| compound | space group | system | functional | E$_{form}$ [eV] |
|---|---|---|---|---|
| Fe$_{3}$MnNi$_{4}$ | P2/m | neutral V$_{\mathrm{Ni}}$ center (next to 4 Fe, 4 Mn and 4 Ni), 32-atom cell, μ$_{i}$ = μ$_{i}$(pure element) | r2SCAN | 1.8 |
| AsBa$_{2}$Pd$_{6}$Si | R-3m | neutral Si$_{\mathrm{Pd}}$ center, 30-atom cell, μ$_{i}$ = μ$_{i}$(pure element) | PET-OMat-S (machine-learned potential) | 0.9 |